DFT results

At the DFT (PBEsol) level, the (10-10) face of cobalt platinum fluoride CoPtF6 (R-3) (4.3 Å film) shows a largest local spin magnetic moment μ_spin of 2.812 μ_B.

According to r2SCAN meta-GGA, a (10-10) slab of magnesium scandium boride MgSc2B6 (about 14 Å thick ({11-20} on the underlying hexagonal axes)) has an E_vac − E_F of 3.77 eV.

At the PET-MAD-S 1.6 (machine-learned potential) level, Cu6Zn (R-3) shows a volume per atom of 11.7 Å3/atom.

At the r2SCANh level, the magnesium arsenide MgAs4 (P21/c) shows a calculated E_g of 0.79 eV.

According to DFT (PBEsol), a neutral carbon interstitial (C(i)) in Pt-Ag-Cu-Al compound PtAgCuAl9 (P4mm) (48-atom cell) has a DOS within ~0.4 eV of E_F of 0.312 states/eV per atom.

At the r2SCAN+SOC level, a neutral hydrogen interstitial (H(i)) in Y-Al compound Y3Al2 (P4/mbm) (30-atom cell, Al-rich) shows an energy of formation of -1.00 eV.

At the DFT (PBEsol) level, neutral antisite iron on the platinum sublattice (Fe(Pt)) in Fe-Pt-Pd-Ni compound FePtPdNi5 (P4/mmm) (32-atom cell) shows a DOS within ~0.4 eV of E_F of 1.093 states/eV per atom, a spin polarization near the Fermi level of -46.35 %, a net μ_spin per cell of 28.57 μ_B and a largest local spin magnetic moment μ_spin of 3.020 μ_B.

At the DFT (PBEsol) level, Ga substituting for Al (site 2 of 5) in La2AuAl7 (P4mm) (1 in 28) shows a DOS within ~0.4 eV of E_F of 0.401 states/eV per atom.

At the TM level, Li substituting for Ni in L12 MnNi3 (Pm-3m) (1 in 24) shows a DOS within ~0.4 eV of E_F of 0.909 states/eV per atom, a spin polarization near the Fermi level of 0.23 %, a net μ_spin per cell of 40.26 μ_B and a largest local spin magnetic moment μ_spin of 3.394 μ_B.

At the HISS+SOC level, the (110) face of lanthanum rhodium germanide LaRhGe (I41md) (6.1 Å film) shows an E_vac − E_F of 2.47 eV.

At the r2SCAN+D3(BJ)-ATM level, the (010) surface of Sr2Cu (C2/m) (6.4 Å film) shows a γ_surf of 0.62 J m⁻².

According to BEEF-vdW, substitutional selenium on the oxygen site (Se(O)) (4-fold site) in perovskite YGaO3 (Pnma) (1 in 24) (remark: doubtful: it includes the strain energy of another functional's geometry) has a substitution energy of 5.69 eV.

According to BLYP, substitutional boron on the germanium site (B(Ge)) in Sr3GeO5 (I4/mcm) (1 in 4) (remark: doubtful: it includes the strain energy of another functional's geometry) has a substitution energy of -0.63 eV.

At the r2SCAN meta-GGA level, neutral antisite molybdenum on the titanium sublattice (Mo(Ti)) in Ti-Mo compound TiMo7 (P4/mmm) (32-atom cell) shows an average outward displacement of the defect's nearest neighbors of -0.015 Å and a greatest distance moved by any host atom of 0.015 Å.

At the rev-vdW-DF2 level, the (100) surface of TiSiNbGe3 (C2) (6.4 Å film) shows an E_vac − E_F of 4.35 eV.

At the r2SCAN meta-GGA level, MgZn3SeTe3 (R3m) shows a calculated maximum gap around the Fermi energy of 1.921 eV and a calculated gap between the highest occupied and lowest unoccupied levels of 1.921 eV.